Within TASK, 2 added F at a regular Ge-Ge bond near the GeO2/Ge(001) interface (1.1 angstroms inside the germanium from interface 1) (remark: one site in one model; shallow levels aren't counted) is found to have a stable defect charge state q from VBM to CBM of Ge of 0.00 e.